DFT results

| Formula | Case | Functional | Remark | IR intensity increase ΔI per cell, as one line of the same peak height [km/mol] |
|---|---|---|---|---|
| Si(100)-(2×1), with one H on each dimer atom | gain peak (mostly the Si-H stretch of SiH bonded to three Si) in the infrared difference spectrum (after less before, reacting groups only, field normal to the surface, 20 cm-1 line width) of the step Si-H* + MoO2Cl2 → Si-MoO2Cl* + HCl, 1.2 nm² cell | r2SCAN+rVV10 | not checked against measurements; this method's intensities are noisy on Si and Ge, and weak ones by twofold or more; the product may have lower forms | 8.0 |
| α-cristobalite SiO2(101) with 4.9 single silanols per nm² | gain peak (mostly the antisymmetric deformation of CH3 bonded to Si) in the infrared difference spectrum (after less before, reacting groups only, field normal to the surface, 20 cm-1 line width) of the step O-H* + SiMe3Cl → O-SiMe2Cl* + CH4, 1.6 nm² cell | r2SCAN+rVV10 | not checked against measurements; the product may have lower forms | 7.5 |